Formula, Space group, Method, Mean atomic volume [A^3/atom]
RhLa5S4, No. 139, r²SCAN+rVV10, 25.4
GaZn2Rh4Ti, No. 123, r2SCAN, 13.6
ZnNi2Nb2, No. 127, r2SCAN, 14.4
In4La5Ba, No. 123, r2SCAN, 34.9
Y2Ge, No. 63, r2SCAN, 26.6
Sr4Se3S, No. 123, r²SCAN+rVV10, 29.6
PdSr10, No. 12, r2SCAN, 52.4
CuNi, No. 59, r2SCAN, 10.9